Calculated properties

Task: estimate the ωB97X-D3(BJ) result for gaseous Me2C=CH2⁺ (doublet, cation of: isobutene).
Answer: Hirshfeld partial charge on the CH2 unit 0.36 e, charge from Hirshfeld population analysis on the C atom with no H attached 0.13 e, q_Hirshfeld per CH3 group 0.25 e, Hirshfeld spin density on the CH2 group 0.59, Hirshfeld Nα − Nβ for the C atom bearing no H 0.24 and Hirshfeld Nα − Nβ for each CH3 group 0.08